DFT results

TaW6 (space group C2/m), -2.4% biaxial strain in the (001) plane / r2SCAN+SOC (remark: doubtful: the k-mesh, or the interpolation on it, may be too coarse) / density of states within about 0.2 eV of the Fermi level: 0.353 states/eV per atom
SnGe2Si3N8 (space group Pm), +3.6% biaxial strain in the (001) plane, other dimensions held / DFT-PBEsol (remark: doubtful) / hole mass (harmonic mean over directions): 1.254 m_e / energy relative to the unstrained cell: 33.92 meV/atom